[RPBE//r2SCAN+rVV10] Cl-capped Si(100)-(2×1) dimer surface, one Cl per dimer atom, after F substitution of 0.8 Cl per square nanometre, removal of one surface atom as SiF(g), in-plane supercell area: 1.18 nm2 (remark: not checked against measurements; an upper bound): lowest-energy removal cost among the sites examined, any ligands taken off the surface = 5.15 eV
[r2SCAN+rVV10] clean Cu(111) surface after uptake of 1.5 F atoms/nm², removal of one surface atom as Cu(g), in-plane supercell area: 0.66 nm2 (remark: not checked against measurements; an upper bound): lowest-energy removal cost among the sites examined, any ligands taken off the surface = 4.83 eV